Compound; Symmetry; System; Functional; Remark; Result
CuGe2As3; #9; (0 0 1) face, terminated by 3 As, with CuGe2 beneath; r2SCAN meta-GGA; -; workfunction 5.6 eV
Zn2GaPN4; #82; vacant N site; HSE06 hybrid DFT; further charges may be stable; "E(+3/+1) - E_VBM 0.52 eV; E_CBM - E(+3/+1) 3.36 eV; E(+1/0) - E_VBM 2.52 eV; donor ionization energy (+1/0) 1.36 eV; acceptor ionization energy (0/-1) 3.04 eV; E_CBM - E(0/-1) 0.85 eV"
Na3DyCl6; P21/c; Dy on Na's site, site 4e at 0.21 0.09 0.74, in the growth that favours it most; r2SCAN+rVV10 with HSE06 band edges; -; "formation energy in the +2 charge state with the Fermi level at the valence band maximum -8.86 eV; formation energy in the +1 charge state with the Fermi level at the valence band maximum -3.95 eV; formation energy in the 0 charge state with the Fermi level at the valence band maximum 1.49 eV; formation energy in the -1 charge state with the Fermi level at the valence band maximum 7.68 eV; formation energy in the -2 charge state with the Fermi level at the valence band maximum 14.60 eV"
monoclinic HfO2; P21/c; interstitial Ti; HSE06 hybrid DFT; -; "ZPL energy for hole capture by the +2 charge state 3.16 eV; reorganization energy for hole capture by the q = +2 defect 0.97 eV; average phonon energy ⟨ħω⟩ for hole trapping at a defect of charge +2 63 meV; lower limit of the Huang-Rhys parameter for hole capture at q = +2 15.3; crossing-point barrier for nonradiative multiphonon hole capture by the center in charge state +2 1.24 eV; peak photon energy emitted if hole capture by the +2 charge state is radiative 2.19 eV"
Zn4B6O12Se; #217; (1 1 0) face, terminated by a half layer of B, with 2 O beneath; r2SCAN meta-GGA; -; "occupied surface-state energy relative to the VBM 0.43 eV; surface LUMO depth below the bulk conduction band minimum 0.66 eV; isotropic part of the surface stress tensor (positive for tension) 0.4 N/m"
C8H8Br2CoN2S2; #15; (0 1 0) face, terminated by 2 Br, with 4 H beneath; r2SCAN+rVV10; -; surface energy 0.2 J m⁻²
Sm2Ta2O7Cl2; C2/m; (100) surface, ending in Cl (out of OCl) over Sm, O (out of OCl) and O, from the bulk band edges; HSE06 hybrid DFT; 4f levels left out; conduction band minimum below the vacuum level 4.1 eV
CoSbS3; #62; native Co interstitial; r2SCAN with HSE06 band edges; further charges may be stable; unpaired electron number in the q = +1 state 2
TaV4W; #216; (1 0 0) face, Ta-terminated, with 2 V beneath; r2SCAN meta-GGA; -; workfunction 4.0 eV
chalcopyrite BeGeP2; -; vacant Be site; r2SCAN with HSE06 band edges; further charges may be stable; "ZPL energy for hole capture by the -2 charge state 0.95 eV; reorganization energy for hole capture by the q = -2 defect 0.11 eV; average phonon energy ⟨ħω⟩ for hole trapping at a defect of charge -2 38 meV; lower limit of the Huang-Rhys parameter for hole capture at q = -2 2.9; crossing-point barrier for nonradiative multiphonon hole capture by the center in charge state -2 1.60 eV; peak photon energy emitted if hole capture by the -2 charge state is radiative 0.84 eV"
YAlCO; #186; (10-10) face, terminated by a half layer of Al2O2, with YC beneath, from the bulk band edges; HSE06 hybrid DFT; -; conduction band minimum below the vacuum level 1.8 eV
hexagonal GdInO3; -; (11-20) face, O-terminated, with 2 O, 3 In, 2 O, O and Gd6O6 beneath, from the bulk band edges; r2SCAN meta-GGA; -; conduction band minimum below the vacuum level 3.5 eV
monoclinic ZrO2; P21/c; F on O's site next to F on O's site; PBE0; at or just beyond a band edge in HSE06; "acceptor ionization energy (0/-1) 5.62 eV; E_CBM - E(0/-1) 0.35 eV"
Pu4Fe3Al16; #123; -; r2SCAN meta-GGA; -; atomic volume 18 Å^3/atom
LaAu2(SO4)4; #12; (1 0 -1) face, terminated by 2 O, with 2 O, 2 O and 2 S beneath, from the bulk band edges; HSE06 hybrid DFT; -; ionisation energy 8.0 eV
cubic AlAs; -; pair made of a vacant Al site and O on the As site; r2SCAN meta-GGA; v_Al can rearrange into a lower defect; "association energy (positive means attraction) for (O(As)–Vac(Al)) (q = +1) from O(As) (q = +1) + Vac(Al) (q = 0) 1.33 eV; association energy (positive means attraction) for (O(As)–Vac(Al)) (q = 0) from O(As) (q = +1) + Vac(Al) (q = -1) 2.01 eV; association energy (positive means attraction) for (O(As)–Vac(Al)) (q = -1) from O(As) (q = +1) + Vac(Al) (q = -2) 2.32 eV; association energy (positive means attraction) for (O(As)–Vac(Al)) (q = -2) from O(As) (q = +1) + Vac(Al) (q = -3) 2.63 eV"
CsRh5S8; #12; neutral vacant Rh site, under Rh-rich conditions, 4i site with fractional coordinates 0.16, 0, 0.47; r2SCAN meta-GGA; -; "ΔE_f without atomic relaxation 3.40 eV; ΔM_net 1.2 μB"
C14H13N5O5; P-1; Cl on O's site, site 2i at 0.38 0.73 0.93; HSE06 hybrid DFT; -; "E(+1/0) - E_VBM 0.99 eV; donor ionization energy (+1/0) 1.58 eV; acceptor ionization energy (0/-1) 1.76 eV; E_CBM - E(0/-1) 0.81 eV"
Ba3As2P4O16; C2/c; interstitial O, in the growth that favours it most; r2SCAN with HSE06 band edges; further charges may be stable; "formation energy in the 0 charge state with the Fermi level at the valence band maximum 1.34 eV; formation energy in the -2 charge state with the Fermi level at the valence band maximum 7.16 eV"
BaBi2O6; #162; K on the Ba site, chemical potentials set by the host's decomposition products; r2SCAN with HSE06 band edges; -; ΔH_f (E_F = E_VBM + E_g/2) 1.99 eV
GeS2; P42/nmc; P on S's site; r2SCAN+rVV10 with HSE06 band edges; -; full width at half maximum of the emission band at 300 K for hole capture at charge -1 0.36 eV
Ag2Mg2SeO6; C2/m; (001) surface, ending in half a plane of Ag over 3 O, from the bulk band edges; r2SCAN meta-GGA; -; ionisation energy 3.4 eV
GaVO4; Cmcm; N on O's site, site 8g at 0.23 0.98 0.25, in the growth that favours it most; r2SCAN with HSE06 band edges; further charges may be stable; ΔH_f (E_F = E_VBM + E_g/2) 3.89 eV
double perovskite La2MgPtO6; -; antisite Pt on the Mg sublattice; DD-RSH-CAM; -; "E(+2/+1) - E_VBM 2.37 eV; E_CBM - E(+2/+1) 2.67 eV; E(+1/0) - E_VBM 2.69 eV; donor ionization energy (+1/0) 2.35 eV; E(0/-2) - E_VBM 3.60 eV; E_CBM - E(0/-2) 1.44 eV"
LaAlO3; -; B(i) diffusion, rhombohedral, q = +3; HSE06 hybrid DFT; this method missed its lab check; ΔE_m for migration in the (0 0 1) plane 1.52 eV
MgCd2S3; Imm2; interstitial H, in the growth that favours it most; r2SCAN with HSE06 band edges; -; "formation energy in the +1 charge state with the Fermi level at the valence band maximum 0.00 eV; formation energy in the -1 charge state with the Fermi level at the valence band maximum 4.38 eV"
Sr3SiO5; #130; silicon–strontium anti-site defect pair, charge: 0; r2SCAN meta-GGA; -; total energy change on exchanging the positions of two nearby atoms 7.12 eV
S2I2O11; #14; Li at an interstitial site; r2SCAN+rVV10 with HSE06 band edges; further charges may be stable; "ZPL energy for hole capture by the 0 charge state 3.42 eV; reorganization energy for hole capture by the q = 0 defect 1.59 eV; average phonon energy ⟨ħω⟩ for hole trapping at a defect of charge 0 46 meV; lower limit of the Huang-Rhys parameter for hole capture at q = 0 34.3; crossing-point barrier for nonradiative multiphonon hole capture by the center in charge state 0 0.53 eV; peak photon energy emitted if hole capture by the 0 charge state is radiative 1.83 eV"
MnCu3; #139; (1 0 1) face, terminated by a half layer of Cu, with Cu and Mn beneath; r2SCAN meta-GGA; -; surface relaxation Δz of the outer Cu atoms (relative to the slab center, outward positive) -0.18 Å
MgBeS2; I-42d; Be vacancy; HSE06 hybrid DFT; -; "E(0/-2) - E_VBM 1.74 eV; E_CBM - E(0/-2) 2.44 eV"
Te2Se; #186; S on the Se site, growth conditions most conducive to defect formation; r2SCAN+rVV10 with HSE06 band edges; -; "formation energy in the +2 charge state with the Fermi level at the valence band maximum 0.16 eV; formation energy in the +1 charge state with the Fermi level at the valence band maximum 0.86 eV; formation energy in the 0 charge state with the Fermi level at the valence band maximum 0.12 eV; formation energy in the -2 charge state with the Fermi level at the valence band maximum 2.27 eV"
alpha-quartz SiO2; #154; pair made of Zr on the Si site and S on the O site; r2SCAN meta-GGA; "S_O–Zr_Si(+3) may not be converged; the host may rearrange around S_O–Zr_Si(+2)"; E(+3/+2) - E_VBM -0.28 eV